First-principles data

amorphous TiO2 with 4.1 OH/nm², reaction O-H* + Hf(MeCp)2Me(OMe) → O-Hf(MeCp)2(OMe)* + CH4 (Hf(MeCp)2Me(OMe) = methoxo(methyl)bis(methylcyclopentadienyl)hafnium), slab cell with a surface area of 1.46 nm²; HSE06-D3(BJ)//r2SCAN+rVV10 (remark: r2SCAN+rVV10 missed its lab check on barriers; one patch of a glass that a learned potential made); activation energy Ea referenced to the adsorbed state: 0.47 eV; ETS relative to the separated reactants: -1.32 eV
clean Ge(001)-2×1, reaction SiH4(g) → SiH3* + H* (dissociative adsorption) at neighbouring atoms of two dimers in one row (bare Ge and bare Ge), 2.56 nm² cell; rev-vdW-DF2//r2SCAN+rVV10 (remark: not checked against measurements); adsorption energy of the reactant before it reacts (negative values mean binding): -0.28 eV; reaction energy from separated reactants to product: -0.98 eV
amorphous Ga2O3, O atom (bonded to 3 Ga; 3.19 Å from the defect) at an O vacancy (charge +2; the missing O was bonded to 3 Ga; nearest metals Ga at 1.7 Å, Ga at 2.0 Å, Ga at 2.0 Å, Ga at 3.0 Å and Ga at 3.5 Å); DFT-r2SCAN (remark: not checked against measurements; a learned potential made the glass; includes a lasting rearrangement of the glass; without the cell's charged background, about 0.2 eV higher per unit of positive charge; with the core hole its sign may differ); initial-state chemical shift of the O 1s binding energy from its mean in the defect-free film: 0.50 eV; initial-state O 1s core-level binding energy shift relative to the same atom in the defect-free structure: -0.04 eV
pair of neutral O and Pd atoms in vacuum, lowest-lying electronic state obtained; scalar-relativistic r2SCAN; HOMO energy at 1.1 Å: -4.94 eV; HOMO energy at 1.2 Å: -5.10 eV; HOMO energy at 1.3 Å: -5.26 eV; HOMO energy at 1.4 Å: -5.36 eV; HOMO energy at 1.5 Å: -5.41 eV; HOMO energy at 1.6 Å: -5.44 eV
layer of atomic O on the Rh(100) surface, 10.4 at./nm² of O; BEEF-vdW on rescaled rev-vdW-DF2 geometries (remark: the same calculation in rev-vdW-DF2 missed its lab check on pure metals; the layer reconstructs the surface, and other reconstructions may be lower); mean adsorption energy per O atom (O taken from gaseous H2O minus H2, negative if exothermic): 0.79 eV
α-quartz SiO2, boron–vacancy defect pair (B_Si–V_O), total magnetic moment 1 μB for q = 0 and 0 μB for q = -1; DD-r2SCAN + one-dimensional multiphonon theory with HSE06 coupling (remark: the pair isn't bound at some charges; one vibration describes it poorly; near or past the s-wave limit, so it only shows fast capture; depends on where the coupling is taken; such values missed their lab check badly, and real capture can be far faster); direct multiphonon-emission cross section for conduction-band electron capture at 300 K, q = 0: 6.5e-18 cm²
reaction AlH(acac)* → Al(acac)* + H* on Co(0001), acac: acetylacetonate; rev-vdW-DF2; length of the breaking Al-H bond in the transition state: 2.15 Å; magnitude of the TS imaginary frequency with the slab atoms held fixed: 430 cm^-1; transition-state net Bader charge of the adsorbate: 0.81 e
interstitial O in amorphous In-Zn oxide (In:Zn = 5:1), at a site where it rests at charge 0 as a peroxide ion, with O bonded to Zn at 1.98 Å, Zn at 2.05 Å, In at 2.22 Å, and O bonded to Zn at 2.01 Å, In at 2.42 Å, In at 2.44 Å; DFT-r2SCAN (remark: a learned potential made the glass; not checked against measurements, and a related check on crystals missed; a single hole may be bound too weakly; one site in one model); (0/-) CTL below the CBM: -0.04 eV; (0/-) CTL above the VBM: 0.91 eV
hydroxylated monoclinic HfO2(001) surface with a bridging OH density of 7.6 nm⁻², reaction O-H* + TaCl5 → O-TaCl4* + HCl (first ligand exchange), lateral cell area of 1.06 nm²; r2SCAN+rVV10; zero-point energy correction to the activation energy from the adsorbed state: -0.13 eV; change in the transition-state energy on including ZPE, versus separated reactants: -0.10 eV; change in zero-point energy on adsorption, before reaction: 0.03 eV
gas-phase dissociative ionization e⁻ + ZnMe(NMe2) → ZnMe⁺ + NMe2 + 2 e⁻; r2SCAN-D4//ωB97X-D3(BJ) (remark: not checked against measurements); thermochemical threshold at 0 K: 10.19 eV
Al-substituted rutile TiO2 (8-f.u. supercell, 2 Al_Ti, 1 oxygen vacancy), (100) film, biaxial strain ε = +1%, minimum-energy configuration among those sampled, P1, ideal rutile coordinate system; PBEsol on r2SCAN+rVV10 geometries (remark: not checked against measurements); site-averaged aa component of the Al Born effective charge tensor: 3.42 e; average Born effective charge of Al along the b axis: 3.49 e; site-averaged BEC of Al along c: 3.51 e; site-averaged aa component of the Ti Born effective charge tensor: 5.11 e; average Born effective charge of Ti along the b axis: 5.25 e; site-averaged BEC of Ti along c: 6.35 e
PF3 adsorbed on Ni-terminated δ-Ni2Si(100) (axes b < a < c); detailed balance with unit sticking on RPBE//rev-vdW-DF2 (remark: the same calculation in rev-vdW-DF2 missed its lab check on binding energies); log10 k_des (s⁻¹) at 200 °C: 5.0; log10 k_des (s⁻¹) at 300 °C: 7.0; log10 k_des (s⁻¹) at 400 °C: 8.3
clean Cu2O(111) surface, ordered monolayer of C6H6O (R-OH → RO* + H*, R = phenyl, H* on a surface anion), molecular coverage 4.84 nm⁻², 3 per periodic cell; rev-vdW-DF2 (remark: not checked against measurements; a non-stoichiometric surface may be more stable; not every molecule is bonded to the surface; protons moved, so the layer isn't quite the equation's product; includes a rearrangement of the surface); grafting energy per molecule from the vapour onto the ungrafted surface (favourable when negative): -1.20 eV; reaction energy per unit area relative to the uncoated surface and gas-phase molecules (negative = favorable): -5.8 eV/nm²
Cu (Fm-3m), cleavage through a sheet of interstitial H in the (111) plane, 9.04 H per nm² or 1 per 2 primitive cells of the plane, neutral cell, cut between atomic planes 2.06 Å apart; RPBE on rescaled r2SCAN geometries (remark: not checked against measurements); change in the work of rigid separation from the pure host value, per hydrogen atom: -0.47 eV; ideal cleavage strength (rigid separation, estimated at the opening where the r2SCAN stress peaks): 14.2 GPa; peak traction change Δσ_max/σ_max,0 relative to the pure crystal (estimated at the r²SCAN peak opening): -17.9 %
amorphous phase of GeS2, one H2 molecule, guest in the most stable position of one cell, its centre 3.29 Å from the nearest atom of the empty glass, nearest guest–host pair H–S at 3.15 Å; PBE0-D3(BJ) on r2SCAN+rVV10 geometries (remark: not checked against measurements; a learned potential made the glass); gas insertion energy E_ins (w.r.t. the free gas, negative for binding): -0.15 eV
pair of neutral Mo and In atoms in vacuum, lowest-lying electronic state obtained; scalar-relativistic r2SCAN; HOMO energy at 2.4 Å: -3.53 eV; HOMO energy at 2.6 Å: -3.50 eV
reaction H2O* + I* → HI* + OH* on the Co/Si-terminated CoSi(100) surface; optB88-vdW//rev-vdW-DF2 (remark: not checked against measurements); surface reaction energy ΔE, each adsorbate in its own cell: 0.62 eV
AlH2I* dissociation to AlHI* + H* on the Al3Sc(111) surface exposing both Al and Sc; harmonic transition-state theory on r2SCAN+rVV10//rev-vdW-DF2 (remark: the same calculation in rev-vdW-DF2 missed its lab check on barriers); log10 of the forward rate coefficient in s⁻¹ at 200 °C: 11.9; log10 of the forward rate coefficient in s⁻¹ at 300 °C: 12.0; log10 of the forward rate coefficient in s⁻¹ at 400 °C: 12.0; log10 of the reverse rate coefficient in s⁻¹ per surface site at 300 °C, for unit coverages of the reacting species: 8.4; log10 of the reaction probability per incident gas molecule at 300 °C: 0.0
transition state of the gas-phase abstraction Ru(cymene)(tmm) + CH3 → Ru(cyclo[C(C(CH3)2)CHCHC(CH3)CHCH])(tmm) + CH4, doublet path; cymene: p-cymene, tmm: trimethylenemethane; ωB97X-D3(BJ); breaking C–H bond length: 1.28 Å; bond order (Mayer) of the C–H bond undergoing cleavage: 0.51; length of the forming C–H bond: 1.42 Å; C–H Mayer bond order (forming bond): 0.53
4H-SiC, substitutional molybdenum impurity at the silicon site, 4H polytype, quasi-cubic Si site, charge q = 0, spin moment 2 μB, defect density 1 × 10²⁰ cm⁻³, orientational average; HSE06 (partly with r2SCAN force constants) + T-matrix and Boltzmann transport (remark: the same calculation in r2SCAN missed its lab check; leaves out scattering by the defect's spin or reorientation; from a small supercell, whose images affect the defect strongly); phonon thermal conductivity at 300 K with the defect's mass mismatch but unchanged force constants: 202 W m⁻¹ K⁻¹; lattice thermal conductivity κL at 300 K including only the force-constant perturbation of the defect: 266 W m⁻¹ K⁻¹
amorphous In-Ga oxide (In:Ga = 1:1), O atom (bonded to 3 In and 1 Ga at 2.12 to 2.22 Å), defect-free, quenched sample 2; r2SCAN with semicore states (remark: such values missed their lab check; a learned potential made the glass); ¹⁷O NMR quadrupolar coupling parameter C_Q: 3.08 MHz
GaAs (F-43m, cubic), shear displacement of 1/6[11-2] across the (111) slip plane, glide-set slip next to an existing ISF, twinning path; HSE06 on r2SCAN geometries (remark: not checked against measurements); unstable stacking fault energy γ_usf relative to the perfect crystal, relaxed only along the fault normal: 1365 mJ/m²; generalised planar fault energy at full slip, measured from the fault-free crystal, with relaxation restricted to the normal direction: 37.8 mJ/m²
the gas-phase dissociative electron attachment e⁻ + Ir(CO)(NO) → Ir(CO)⁻ + NO; PBE0-D3(BJ)//ωB97X-D3(BJ) (remark: not checked against measurements); thermochemical threshold at 0 K: 1.40 eV
uncovered (110) face of tungsten, Cl atom (bonded to 3 W of the surface) of reacted HfCp2Cl2 (split into C10H9ClHf (on W), H (on W) and Cl (on W)), coverage 0.88 × 10¹⁴ cm⁻²; RPBE ΔSCF on r2SCAN+rVV10 geometries (remark: its lab check passed, but had no case like this; other products may be lower); Cl 2p3/2 BE (vs. EF, one-point calibration to experiment): 199.74 eV
gas-phase reaction Cu(dmap) → Cu + dmap, dmap: 1-dimethylamino-2-propoxo; a collision-limit estimate on PBE0-D3(BJ) (remark: not checked against measurements); log₁₀ of the upper-bound high-pressure-limit rate coefficient in s⁻¹ at 200 °C: -12.4; log₁₀ of the upper-bound high-pressure-limit rate coefficient in s⁻¹ at 300 °C: -7.2; log₁₀ of the upper-bound high-pressure-limit rate coefficient in s⁻¹ at 400 °C: -3.6
Si(001) surface with a 2×1 surface unit cell and Cl termination, reaction H2(g) + Cl* → H* + HCl(g) (exchange with a surface group; the two bonds swap partners) at a surface Ge atom next to Si, lateral cell area of 2.36 nm²; transition-state theory on HSE06-D3(BJ)//r2SCAN+rVV10 (remark: not checked against measurements; other bonds change too); log10(rate/s⁻¹) per free site from the gas at 1 Torr, 400 °C: -9.1; log10(rate/s⁻¹) per free site from the gas at 1 Torr, 600 °C: -6.1; log10(rate/s⁻¹) per free site from the gas at 1 Torr, 800 °C: -4.2; log10(rate/s⁻¹) per free site from the gas at 1 Torr, 1000 °C: -2.9
Al2O3(0001) (α phase, clean surface), ordered monolayer of the amine C4H11N (R-NH2 → RNH2*, R = butyl), molecular coverage 2.56 nm⁻², 1 per periodic cell; BEEF-vdW on rev-vdW-DF2 geometries (remark: this kind of calculation missed its lab check; such changes were mostly too negative); work function change upon coating (vacuum level shift, no band bending): -1.51 eV
the gas-phase dissociative electron attachment e⁻ + HfMeF → HfF + CH3⁻; PBE0-D3(BJ)//ωB97X-D3(BJ) (remark: not checked against measurements; the spin-orbit correction may lower a closed shell slightly too much); thermochemical threshold at 0 K: 2.96 eV
tetragonal rutile SnO2, substitutional magnesium impurity at the tin site, charge +1, spin 3/2, about Cs symmetry, nucleus: Mg with 6 O at 1.96 to 2.22 Å, part of the defect, 2.18 Å from the atom with the most spin; DD-PBE0 on HSE06 geometries (remark: a lower, rearranged state exists; the ground state is unsure; the isotropic part lacks core polarization); ²⁵Mg isotropic hyperfine coupling constant: 1.60 MHz; magnesium-25 anisotropic HFCC b defined by A∥ = a_iso + 2b: 0.04 MHz
MoH(CO)2* dissociation into MoH(CO)* and CO* on Mo(110); rev-vdW-DF2; length of the breaking Mo-C bond in the transition state: 2.98 Å; magnitude of the TS imaginary frequency with the slab atoms held fixed: 69 cm^-1; transition-state net Bader charge of the adsorbate: -1.90 e; zero-point vibrational energy correction to the forward reaction barrier: -0.01 eV
SiGe:Bi (F-43m, N_Bi = 8.7×10²⁰ cm⁻³, 3.7% of Si sites), ordered alloy, periodically repeated neutral dopants, lattice constants fixed at the undoped r2SCAN values, no SOC; LAK on r2SCAN geometries (remark: the same calculation in HSE06 missed its lab check); calculated Δ(EC − EV) of the pristine host with the same density n of jellium-compensated electrons: -0.004 eV; m*e,opt of the undoped host at matched carrier density with jellium compensation: 0.385 m0; unscreened plasma energy Ep of the undoped host with an equal conduction-electron density on a uniform positive background: 1.76 eV
CuAu-I ordered InGaAs2, vacancy–hydrogen defect pair (V_As–H_i), atomically ordered alloy, global-minimum geometry for each charge state q; DFT-r2SCAN (remark: not checked against measurements); defect relaxation volume for q = 0: -10.1 Å^3; rate of change of formation energy with (001) in-plane biaxial tensile strain at charge 0: 100 meV/%; min. dE_f/dε over orientations (uniaxial stress ∥ [100], tetragonal cell, tensile ε > 0, q = 0): -30 meV/%; max. dE_f/dε over orientations (uniaxial stress ∥ [100], tetragonal cell, tensile ε > 0, q = 0): 129 meV/%